DFT results

Formula  Functional  Initial-state Ta-F bond length for the ligand that is lost [Å]  Total Wiberg-Mayer bond index to the leaving ligand  Compliance-based force constant of the bond that breaks [N/m]  net charge on the dissociating ligand in the undissociated reactant from Bader analysis [e]  Electronic bond dissociation energy without fragment relaxation [kJ mol⁻¹]
gas-phase reaction TaF4(OH) → TaF3(OH) + F  PBE0-D3(BJ)  1.885  0.77  420  -0.69  691
gas-phase reaction TaF4(NMe2) → TaF3(NMe2) + F  PBE0-D3(BJ)  1.881  0.79  421  -0.69  666